compound	symmetry	method	E_f [eV/atom]
Zr6ZnO	P-1	r2SCAN	-0.8
Y3Pt2Al3	Pnma	r2SCAN	-1.0
Sr3H5Br	Cmcm	r2SCAN	-1.0
Ca2Ir2In	C2/c	r2SCAN	-0.5
Zr2S3	P-31c	r2SCAN	-1.8
Tl2B2S5	Cmcm	r2SCAN+rVV10	-0.5
LaNbGe3	P63/mmc	r2SCAN	-0.7
U(BH4)3	Fm-3c	r2SCAN	-0.3
CrTaF6	Fm-3m	r2SCAN+U	-3.0
MgInSn3	Ama2	r2SCAN	0.0
Y2AgGa	Amm2	r2SCAN	-0.5
SrAu2In4	Cmmm	r2SCAN	-0.4